Calculated properties

cubic Y$_{3}$AsSe$_{3}$ (210) [Pm$\bar{3}$m] by r2SCAN+rVV10 (remark: may be polar) -> E$_{surf}$ 1.00 J m⁻²
triclinic ferric molybdate (001) [P$\bar{1}$] by r2SCAN+U+rVV10 -> E$_{surf}$ 0.53 J m⁻²
triclinic BaPb$_{3}$Co$_{5}$Mn$_{3}$F$_{24}$ (001) [P1] by r2SCAN meta-GGA (remark: may be polar) -> E$_{surf}$ 0.42 J m⁻²
orthorhombic Hf$_{2}$Sn intermetallic [Pnma], (010) surface by r2SCAN meta-GGA -> E$_{surf}$ 1.65 J m⁻²
rhombohedral aluminum ruthenium oxide (AlRuO$_{3}$) [R32], (01$\bar{1}$2) surface by r2SCAN meta-GGA -> E$_{surf}$ 1.88 J m⁻²
trigonal lanthanum aluminum silicide (LaAlSi$_{2}$) [P$\bar{3}$m1], (01$\bar{1}$3) surface by r2SCAN meta-GGA -> E$_{surf}$ 0.92 J m⁻²
triclinic magnesium hafnium oxide (Mg$_{3}$Hf$_{5}$O$_{13}$) [P1], (001) surface by r2SCAN meta-GGA -> E$_{surf}$ 1.46 J m⁻²
tetragonal TaAu$_{2}$ intermetallic [I4/mmm], (001) surface by r2SCAN meta-GGA -> E$_{surf}$ 1.20 J m⁻²
tetragonal OsInGa$_{2}$ intermetallic [P$\bar{4}$2$_{1}$m], (001) surface by r2SCAN+rVV10 (remark: may be polar) -> E$_{surf}$ 1.63 J m⁻²
delafossite copper aluminum oxide (01$\bar{1}$2) [R$\bar{3}$m] by r2SCAN+rVV10 -> E$_{surf}$ 1.31 J m⁻²
MnFe6Co [P4/mmm], (104) surface by r2SCAN meta-GGA -> E$_{surf}$ 2.47 J m⁻²
orthorhombic iridium silicide (Ir$_{2}$Si) [Pnma], (112) surface by r2SCAN meta-GGA -> E$_{surf}$ 2.23 J m⁻²